First-principles data

Formula  System  Theory  Remark  Energy relative to the bulk β (C2/m) phase and free H2O at 0 K [meV per cation]
β-Ga2O3(100) slab in vacuum (6 cation layers, bulk space group C2/m)  indexed on a 12.2 × 3.0 × 5.8 Å cell, 2×1 cell, with 4 H2O taken up on each face per 35 Å² cell  r2SCAN+rVV10  not checked against measurements  -122.7